Computed values

Au$_2$CuIn in No. 59 by r2SCAN -> elastic constant C$_{11}$ 174 GPa, elastic constant C$_{12}$ 113 GPa, elastic constant C$_{13}$ 119 GPa, elastic constant C$_{22}$ 141 GPa, elastic constant C$_{23}$ 117 GPa, elastic constant C$_{33}$ 118 GPa
Zr$_2$TiNi$_2$Pd$_2$As$_4$ in No. 6 by r2SCAN -> elastic constant C$_{11}$ 200 GPa, elastic constant C$_{12}$ 106 GPa, elastic constant C$_{13}$ 91.2 GPa, elastic constant C$_{22}$ 214 GPa, elastic constant C$_{23}$ 104 GPa, elastic constant C$_{33}$ 252 GPa
MgPtAu$_6$ in No. 139 by r2SCAN -> elastic constant C$_{11}$ 181 GPa, elastic constant C$_{12}$ 138 GPa, elastic constant C$_{13}$ 131 GPa, elastic constant C$_{33}$ 170 GPa, elastic constant C$_{44}$ 26.6 GPa, elastic constant C$_{66}$ 47.2 GPa
Sr$_5$Sn$_4$ in No. 12 by r2SCAN -> elastic constant C$_{46}$ 0.4 GPa
LaMg$_5$ in No. 191 by r2SCAN -> elastic constant C$_{11}$ 68.0 GPa, elastic constant C$_{12}$ 24.9 GPa, elastic constant C$_{13}$ 20.5 GPa, elastic constant C$_{33}$ 81.9 GPa, elastic constant C$_{44}$ 31.9 GPa
Y$_2$Rh$_{12}$Si$_7$ in No. 147 by r2SCAN -> elastic constant C$_{15}$ 1.0 GPa
LaRh$_2$O$_6$ in No. 162 by r2SCAN -> elastic constant C$_{11}$ 238 GPa, elastic constant C$_{12}$ 143 GPa, elastic constant C$_{13}$ 112 GPa, elastic constant C$_{33}$ 165 GPa, elastic constant C$_{44}$ 54.4 GPa, elastic constant C$_{15}$ 17.7 GPa
SrCaIr2Si2 in P4mm by r2SCAN -> elastic constant C$_{11}$ 195 GPa, elastic constant C$_{12}$ 64.4 GPa, elastic constant C$_{13}$ 25.7 GPa, elastic constant C$_{33}$ 25.0 GPa, elastic constant C$_{44}$ 36.4 GPa, elastic constant C$_{66}$ 99.2 GPa
LaAg(SeO$_4$)$_2$ in No. 2 by r2SCAN -> elastic constant C$_{45}$ 5.6 GPa, elastic constant C$_{46}$ 0.5 GPa, elastic constant C$_{56}$ -2.1 GPa
TiZn in No. 123 by r2SCAN -> elastic constant C$_{11}$ 197 GPa, elastic constant C$_{12}$ 50.4 GPa, elastic constant C$_{13}$ 96.8 GPa, elastic constant C$_{33}$ 158 GPa, elastic constant C$_{44}$ 111 GPa, elastic constant C$_{66}$ 47.1 GPa
Bi$_4$Nb$_2$O$_{11}$ in No. 2 by r2SCAN -> elastic constant C$_{11}$ 152 GPa, elastic constant C$_{12}$ 56.8 GPa, elastic constant C$_{13}$ 45.2 GPa, elastic constant C$_{22}$ 195 GPa, elastic constant C$_{23}$ 49.5 GPa, elastic constant C$_{33}$ 109 GPa
Ba$_5$SrS$_6$ in No. 12 by r2SCAN+rVV10 -> elastic constant C$_{44}$ 36.8 GPa, elastic constant C$_{55}$ 36.8 GPa, elastic constant C$_{66}$ 28.1 GPa, elastic constant C$_{15}$ -12.2 GPa, elastic constant C$_{25}$ 12.2 GPa, elastic constant C$_{35}$ 0.0 GPa
YIn(PO$_4$)$_2$ in No. 119 by r2SCAN -> elastic constant C$_{11}$ 262 GPa, elastic constant C$_{12}$ 33.0 GPa, elastic constant C$_{13}$ 114 GPa, elastic constant C$_{33}$ 391 GPa, elastic constant C$_{44}$ 75.0 GPa, elastic constant C$_{66}$ 20.5 GPa
Fe$_2$Ni$_5$Pd$_2$ in No. 12 by r2SCAN -> elastic constant C$_{11}$ 269 GPa, elastic constant C$_{12}$ 172 GPa, elastic constant C$_{13}$ 157 GPa, elastic constant C$_{22}$ 261 GPa, elastic constant C$_{23}$ 170 GPa, elastic constant C$_{33}$ 265 GPa
BaGa4O7 in Pmn21 by r2SCAN -> elastic constant C$_{44}$ 30.3 GPa, elastic constant C$_{55}$ 33.6 GPa, elastic constant C$_{66}$ 18.7 GPa
ScIrIn in No. 189 by r2SCAN -> elastic constant C$_{11}$ 217 GPa, elastic constant C$_{12}$ 140 GPa, elastic constant C$_{13}$ 93.6 GPa, elastic constant C$_{33}$ 159 GPa, elastic constant C$_{44}$ 56.9 GPa